{"formula": "O-precovered Ru(0001) (θ = 0.25 ML, hcp hollows, 2×2 structure)", "case": "reaction [C6H6N]H* + Ru(EtCp)2 → [C6H6N]Ru(EtCp)* + EtCpH (Ru(EtCp)2 = bis(ethylcyclopentadienyl)ruthenium) at a full inhibitor layer of aniline (bound by aniline → C6H6N* + ½ H2; 4.0 per nm²), A = 1.76 nm², P = 10 Pa", "xc": "transition-state theory on rev-vdW-DF2//r2SCAN+rVV10", "remark": "not checked against measurements; from a constrained structure, not a true saddle; with estimated vibrations", "log10 of the surface reaction rate constant relative to the adsorbed state, k in s⁻¹, T = 250 °C": -36.2}
{"formula": "pristine W(110)", "case": "reaction HfCl4 → HfCl3* + Cl* at a full inhibitor layer of benzoic acid (bound by PhCOOH → C7H5O2* + ½ H2; 2.0 per nm²), less one molecule per cell,, A = 1.48 nm², P = 10 Pa", "xc": "transition-state theory on rev-vdW-DF2//r2SCAN+rVV10", "remark": "not checked against measurements; with estimated vibrations", "log10 of the surface reaction rate constant relative to the adsorbed state, k in s⁻¹, T = 250 °C": 9.0}
{"formula": "amorphous HfO2 surface bearing 6.7 OH groups per nm²", "case": "reaction O-H* + HfCp(NMe2)3 → O-Hf(C5H5)(NMe2)2* + HNMe2 (HfCp(NMe2)3 = (cyclopentadienyl)tris(dimethylamido)hafnium) at a full inhibitor layer of 1,2,4-triazole (bound by triazole + OH* → C2H2N3* + H2O; 4.2 per nm²), A = 1.19 nm², P = 10 Pa", "xc": "transition-state theory on ωB97M-V//r2SCAN+rVV10", "remark": "not checked against measurements; a surface atom is drawn up, over an unknown barrier; from a constrained structure, not a true saddle; one patch of a glass that a learned potential made; with estimated vibrations", "log10 of the surface reaction rate constant relative to the adsorbed state, k in s⁻¹, T = 250 °C": -12.2}
{"formula": "pristine Cu(111)", "case": "reaction [C6H5N]H* + Ta(NMe2)5 → [C6H5N]Ta(NMe2)4* + HNMe2 (Ta(NMe2)5 = pentakis(dimethylamido)tantalum) at a full inhibitor layer of aniline (bound by aniline → C6H6N* + ½ H2; 5.4 per nm²), A = 1.48 nm², P = 10 Pa", "xc": "transition-state theory on optB88-vdW//r2SCAN+rVV10", "remark": "not checked against measurements; a lower path may exist; an inhibitor lifts off the surface, over an unknown barrier; from a constrained structure, not a true saddle; includes a rearrangement of the surface; its electronic state is in doubt; with estimated vibrations", "log10 of the surface reaction rate constant relative to the adsorbed state, k in s⁻¹, T = 250 °C": -67.7}